Calculations on chlorine interstitial migration in silicon carbide (3C, charge state -1) with RPA+ on r2SCAN's orbitals (remark: At the lowest form or the saddle a carrier is only weakly bound, and spreads over much of the supercell; r2SCAN's gap at that k-point is only 0.35 eV in one structure, and the RPA is unsure at small gaps; this method missed its lab check) yield an E_mig for diffusion in three dimensions of 1.49 eV.
With HSE06, we obtain for aluminum interstitial migration in zinc selenide (space group F-43m, cubic) (zinc-blende, charge state +3) (remark: In r2SCAN a form with the displaced host atom further from the guest, or the host further rearranged, lies up to 0.2 eV below the lowest compact form) a barrier to long-range migration in three dimensions of 1.54 eV.
With HSE06, we obtain for As migration by the interstitial mechanism in SiO2 (space group P3221) (α-quartz, charge +1, unpaired electrons: 2) (remark: The lowest form's or the saddle's largest moves, in the smaller cell and then in HSE06, add up to over 0.8 Å, so HSE06's value is less sure) a migration energy along [0 0 1] of 0.20 eV.
Calculations on aluminum interstitial migration in lanthanum oxide (hexagonal, charge state +1) with CCSD(T) embedded in RPA+ (remark: The lowest form's or the saddle's largest moves, in the smaller cell and then in HSE06, add up to over 0.8 Å, so HSE06's value is less sure; this method missed its lab check) yield a migration barrier in the (0 0 1) plane of 1.16 eV.
With r²SCAN, we obtain for N migration by the interstitial mechanism in GaP (zinc-blende, charge 0, unpaired electrons: 1) an E_mig for diffusion in three dimensions of 1.42 eV.
Calculations on beryllium interstitial migration in magnesium oxide (space group Fm-3m, cubic) (rock-salt, charge state +2) with HSE06 yield a barrier to long-range migration in three dimensions of 2.27 eV.
With HSE06, we obtain for lithium interstitial migration in lanthanum aluminate (rhombohedral, charge state +1) (remark: this method missed its lab check) an E_mig for diffusion in three dimensions of 0.54 eV.
Calculations on Al migration by the interstitial mechanism in GeO2 (space group P3121) (α-quartz, charge +3) with HSE06 yield a migration energy along [0 0 1] of 0.41 eV.
With RPA+ on r2SCAN's orbitals, we obtain for hafnium interstitial migration in zinc sulfide (zinc-blende, charge state +2) (remark: this method missed its lab check) an E_mig for diffusion in three dimensions of 0.68 eV.
Calculations on Pt migration by the interstitial mechanism in LiTaO3 (space group R3c) (rhombohedral, charge +2) with HSE06 yield a barrier to long-range migration in three dimensions of 1.51 eV.
Calculations on nitrogen vacancy migration in N2 Ti1 Zr1 (space group P4/mmm, tetragonal) (path: the easiest) with r2SCAN on a learned potential's paths yield a migration energy of 1.44 eV.
Calculations on beryllium interstitial migration in gallium antimonide (zinc-blende, charge state +2) with HSE06 (remark: r2SCAN's barrier changed by +0.40 eV from the smaller supercell to the larger, so it may not be converged in the cell's size) yield an E_mig for diffusion in three dimensions of 0.35 eV.